Task: estimate the r²SCAN with half a core hole result for an O atom (neighbours Ga at 1.83 Å (which has 4 O), Zn at 1.95 Å (4 O), In at 2.06 Å (5 O); 2.53 Å from the defect) at an O vacancy (charge 0; the missing O was bonded to 1 In and 2 Zn; nearest metals Zn at 1.9 Å, In at 1.9 Å, Zn at 2.3 Å, Ga at 2.8 Å and Ga at 3.0 Å) in amorphous form of InGaZnO4 (remark: such values missed their lab check; a learned potential made the glass).
Answer: O K-edge absorption onset shift relative to the same atom without the defect -0.15 eV and O K-edge absorption centroid shift relative to the same atom without the defect -0.16 eV

Task: estimate the LAK on r²SCAN geometries result for an In atom (bonded to 7 O; 3.68 Å from the defect) at an O vacancy (charge +2; the missing O was bonded to 3 In; nearest metals In at 2.2 Å, In at 2.6 Å, In at 2.7 Å, In at 3.4 Å and In at 3.7 Å) in amorphous In2O3 (remark: such values missed their lab check, which had only other elements; a learned potential made the glass; includes a lasting rearrangement of the glass).
Answer: C_Q (e²qQ/h) of ¹¹⁵In 39 MHz

Task: estimate the LAK on r²SCAN geometries result for a Ga atom (neighbours O at 1.85, 1.86 and 1.87 Å; nearest metal In at 3.02 Å; 1.77 Å from the defect) with the most spin in its sphere at an O vacancy holding one H (charge 0; as H on metal; the missing O was bonded to 3 Ga; nearest metals Ga at 1.8 Å, In at 2.0 Å, Ga at 2.7 Å, Ga at 3.3 Å and Ga at 3.4 Å) in non-crystalline In-Ga oxide of metal composition In:Ga = 1:1 (remark: not checked against measurements; a learned potential made the glass; the isotropic part lacks core polarization; this form is never the stable one in HSE06).
Answer: ⁶⁹Ga isotropic HFC constant 1527 MHz, principal ⁶⁹Ga hyperfine coupling constant of smallest magnitude 1455 MHz, ⁶⁹Ga hyperfine coupling A_yy (intermediate-magnitude principal value) 1457 MHz and largest-magnitude ⁶⁹Ga A-tensor principal component 1669 MHz

Task: estimate the r²SCAN result for vacancy-compensated Ca-doped wurtzite AlN (Ca on 12.5% of cation sites, vacancies on 4.17% of N sites) (zero stress, one Al42Ca6N46 special quasirandom structure (SQS), single-domain) (remark: the same calculation in r2SCAN+rVV10 missed its lab check).
Answer: piezoelectric charge constant d33 8.5 pm/V, piezoelectric charge constant d31 -3.5 pm/V, piezoelectric charge constant d15 -4.1 pm/V and effective d33,f of a film clamped by its substrate, along c 5.94 pm/V

Task: estimate the PBE0-D3(BJ)//ωB97X-D3(BJ) result for the gas-phase dissociative ionization e⁻ + Zn(OH)(acac) → Zn(acac)⁺ + OH + 2 e⁻ (acac: acetylacetonato) (remark: not checked against measurements).
Answer: minimum energy thermochemically required for the reaction at 0 K 10.88 eV

Q: What does optB88-vdW//rev-vdW-DF2 give for the surface reaction CNH2_ads → NH2_ads + C_ads on Si-terminated MoSi2(112) in the tetragonal phase (remark: the same calculation in rev-vdW-DF2 missed its lab check)?
A: The forward activation barrier from the adsorbed reactant is 1.05 eV.

Q: What does PBEsol give for the asymmetric 51.7° grain boundary (6 -8 5)/(2 0 -1) (Σ25) in CsCl-type NiAl (remark: not checked against measurements; may depend on the cell's size)?
A: The grain boundary energy is 1.13 J m-2.

Q: What does RPBE give for Bi at the coincidence interface of Cu(111) with bcc Ta(110) (one solute atom per 0.78 nm², matched at 14:10 surface cells, rotated by 10.2°, Ta strained by 3.1% and -2.7%) (remark: not checked against measurements; an idealized interface, with no sites tried inside the Ta)?
A: The ΔE_seg for the most stable segregation site, bulk Cu substitutional reference (negative = attractive) is -0.67 eV.

Q: What does LAK give for tetragonal HfGeTe (No. 129) (at the r2SCAN equilibrium geometry)?
A: The average carrier speed at the Fermi level is 8.51 ×10⁵ m/s.

Q: What does B3LYP-D4/C-PCM give for the aqueous Si(OH)3-CH2CH2SiH3 + H2O reaction (Si–C cleavage, cluster model of SiC or SiCO) (microsolvated by 3 additional waters, in pure water, direct adduct-free channel) (remark: this method missed its lab check)?
A: The ΔG at 25 °C from the lower to the upper of the two points defining the ωB97M-V barrier is 218.5 kJ/mol.

Task: estimate the r²SCAN result for the 102 O atoms in a-InGaZnO (In:Ga:Zn = 1:4:1) (undefected host, quenched structure no. 1) (remark: not checked against measurements; a learned potential made the glass).
Answer: σ of the initial-state O 1s CLS over atoms 0.37 eV, most negative initial-state O 1s XPS chemical shift from the mean binding energy -0.86 eV and highest initial-state O 1s core-level shift (CLS) with respect to the atoms' mean binding energy 1.32 eV

Task: estimate the r²SCAN+rVV10 result for MoF6 adsorbed on bare monoclinic HfO2(-111) (coverage 0.76 per nm², intact) (remark: at best metastable, as a reacted form is lower in r2SCAN+rVV10).
Answer: E_def(surface) 1.46 eV, adsorbate deformation energy 3.23 eV, interaction energy of the strained adsorbate and surface in the distortion/interaction analysis -7.50 eV and adsorption energy contribution from nonlocal vdW correlation -0.49 eV